crystal	space group	case	theory	remark	result
Rb2LaInO4	P2/m, monoclinic	-	mBEEF	-	hole effective mass (harmonic mean over directions) 1.620 m₀
PbLiSeF	P4/nmm, tetragonal	-	DFT-LDA	-	hole effective mass (harmonic mean over directions) 0.711 m₀; Voigt–Reuss–Hill shear modulus 27.93 GPa; VRH Young's modulus 72.52 GPa; single-crystal elastic constant C11 107.3 GPa; single-crystal elastic constant C12 41.50 GPa
CsCl-type CsBr	-	-2.4% biaxial strain in the (110) plane, other dimensions held	DFT (PBEsol)	doubtful	hole effective mass (harmonic mean over directions) 0.953 m₀
Na2PtS2	Immm, orthorhombic	+1.6% uniaxial strain along [010], other dimensions held	optPBE-vdW	-	hole effective mass (harmonic mean over directions) 1.238 m₀; energy difference ΔE with respect to the unstrained lattice 1.050 meV atom⁻¹; stress along the uniaxial loading direction (positive for tension) 1.249 GPa
C34H20F4O2	P-1, triclinic	at 3 GPa	rVV10	doubtful	hole effective mass (harmonic mean over directions) 1.359 m₀
Hf3Br2Cl4	P3m1, trigonal	-2.25% biaxial strain in the (0001) plane	rev-vdW-DF2	-	hole effective mass (harmonic mean over directions) 0.538 m₀; mean in-plane stress σ∥ (positive = tensile) -4.135 GPa
LuAuSSe	C2/m, monoclinic	-	TM	-	hole effective mass (harmonic mean over directions) 0.336 m₀
MgCdSSe	R3m, rhombohedral	on the lattice of MgZnSSe	vdW-DF-C09	-	hole effective mass (harmonic mean over directions) 0.432 m₀
PtS2Cl6	P-1, triclinic	-	r²SCAN+D3(BJ)	doubtful	hole effective mass (harmonic mean over directions) 1.739 m₀
C8H6S2	P2_1/c, monoclinic	+1.5% uniaxial strain along [001]	SCAN	-	hole effective mass (harmonic mean over directions) 4.729 m₀
CsCdCO3F	P-6m2, hexagonal	-	DFT (PBEsol)	doubtful	hole effective mass (harmonic mean over directions) 5.346 m₀
GaAl4As4Sb	I-4m2	-	DFT (PBEsol)	-	hole effective mass (harmonic mean over directions) 0.190 m₀; Voigt–Reuss–Hill shear modulus 37.03 GPa; VRH Young's modulus 93.81 GPa; single-crystal elastic constant C11 124.1 GPa; single-crystal elastic constant C12 27.26 GPa
C4H12F4O2Se2Sn2	P-1	-	PBEsol+D3(BJ)	doubtful: the cell may not be fully relaxed	hole effective mass (harmonic mean over directions) 2.529 m₀
SrPtO3	Imma, orthorhombic	-	DFT (PBEsol)	doubtful: the gap is so narrow that the bands may be inverted	hole effective mass (harmonic mean over directions) 1.706 m₀
Rb2TeO2F4	I4/m, tetragonal	-	r2SCAN meta-GGA	doubtful	hole effective mass (harmonic mean over directions) 6.053 m₀
YHCl2	P6_3/mmc, hexagonal	+1% uniaxial strain along [1-100]	LDA (VWN)	-	hole effective mass (harmonic mean over directions) 1.905 m₀